Simulation summary

α-Pt<sub>2</sub>Si, +2% uniaxial strain along [001] | r²SCAN+SOC | density of states within about 0.2 eV of the Fermi level: 0.239 states/eV per atom | mean Fermi velocity: 10.57 10⁵ m/s | energy relative to the unstrained cell: 3.596 meV/atom | uniaxial stress, positive in tension: 3.664 GPa